Calculated properties

[r²SCAN (VASP)] O adsorbed on monolayer Tc on Ru(0001): O adatom adsorption energy (1/4 ML) = -3.72 eV, frequency of the oxygen vibration normal to the surface at 1/4 ML coverage = 518 1/cm
[r²SCAN (VASP, relaxed)] substitutional As on Si site 1 of plane 2, with 4 Si nearest neighbors, in sample 14 of an amorphous Ti0.50Si0.50 contact to Si: energy of segregation from the bulk = -0.6 eV, ΦBn shift = -0.078 eV, added volume ΔV from the dopant = 2.49 Å^3
[the mean of r²SCAN and BEEF-vdW] O adlayer formed by exposing a monolayer of Pd on Au(111) to 100 langmuir of O2 at 300 K: chemisorption energy of the last oxygen atoms added = -1.25 eV, average adsorption energy E_ads per oxygen adatom = -1.33 eV
[r²SCAN (VASP, on a learned potential's structure, coarse mesh)] Σ11(113) GB in Rh with interstitial H at site 1: segregation energy per point defect = -0.18 eV, grain-boundary energy γGB = 0.26 J m⁻²
[HSE06+SOC] arsenic incorporated in the film on the silicon site surrounded by 3 yttrium and 3 silicon atoms (site 3) in sample 4 of silicon contacted with amorphous Y0.33Si0.67: energy of segregation from the bulk = -1.35 eV, ΦBn shift = 0.142 eV
[r2SCAN] substitutional P on Si site 1 (2 Ge and 2 Si neighbors) in layer 3 of the a-Ti0.50(Si,Ge)0.50/Si0.5Ge0.5 interface (sample 2): added volume ΔV from the dopant = 0.440 Å^3, residual ΔE after dopant removal = 0.00067 eV, absolute residual volume change after dopant removal = 0.083 Å^3
[r²SCAN (VASP, on a learned potential's structure, mesh ang: 24)] Σ = 5 (310) grain boundary in iridium with a substitutional S solute occupying the roomy site: segregation energy per point defect = -2.19 eV
[HSE06+SOC] Si-site Ga at the junction of amorphous Ti0.50(Si,Ge)0.50 with Si0.5Ge0.5 (wide sample no. 7, plane 3, site no. 1, local environment: 3 Ge, 1 Si): energy of segregation from the bulk = -0.35 eV, ΦBn shift = 0.246 eV
[r²SCAN (VASP, relaxed)] Se substituting for Si in the film (site 6, 7 Ti and 2 Si neighbors) of the amorphous Ti0.50Si0.50/Si contact (wide sample 3): energy of segregation from the bulk = -1.22 eV, ΦBn shift = 0.038 eV, added volume ΔV from the dopant = 7.05 Å^3
[r²SCAN (VASP)] O adsorbed on monolayer Zn on Re(0001): O adatom adsorption energy (1/4 ML) = -2.26 eV, change in surface work function upon adsorption of 1/4 ML = 0.49 eV
[HSE06 (CP2K, on relaxed structures)] Si(+3)–O–Si(+3) pathway for silicon migration at the interface of (110)-oriented silicon with SiO2 (structural model B, across 27: Si–O–Si = 138°): formation energy E_f relative to the atom in bulk crystalline Si = 1.91 eV
[r²SCAN (our DFT code, free layers: 4, k points: 12, layers: 7)] O/Ti(0001) (ε = -3%): O adatom adsorption energy (1/4 ML) = -6.33 eV, change in surface work function upon adsorption of 1/4 ML = -0.31 eV